Simulation summary

We ran HISS on the (100) surface plane of SrCuSF [P4/nmm] (film thickness 5.8 Å) and found that its ionization energy is 4.45 eV.

When the (111) surface plane of vacancy-ordered double perovskite K2TiCl6 [Fm-3m] (film thickness 11.2 Å) is calculated with r²SCAN, the ionization energy is 7.11 eV.

We ran RS-DDH on ordered CsAl0.25Ga0.75H2 [Cm] and found that its calculated bandgap is 1.72 eV.

We ran r²SCAN on a substitutional Al impurity at the Cd site in CsMg2Cd2As3 [Pmmm] (substituted fraction x = 1/8) and found that its a-axis length is 4.421 Å, its lattice parameter b is 4.583 Å, its unit-cell parameter c is 10.82 Å, its ⟨d_NN⟩ (dopant site, 4-fold coordination) is 2.533 Å and its relative change in mean atomic volume is -0.384 %.

When KBiTe2 [R-3m] is calculated with r²SCAN, the atomic volume is 37.2 Å3/atom.

When the (100) surface plane of CsCuS [Cmcm] (film thickness 7.9 Å) is calculated with optPBE-vdW (remark: doubtful: it includes the strain energy of another functional's geometry), the surface energy γ is 0.40 J/m².

We ran LDA on ordered Sr0.5Ca0.5S [I4_1/amd] (remark: doubtful: it includes the strain energy of another functional's geometry) and found that its E_f is -2.29 eV/atom.

When the (10-10) surface of MgRuAs [P-62m] (17.3 Å film) is calculated with GGA-PBEsol, the WF is 4.22 eV.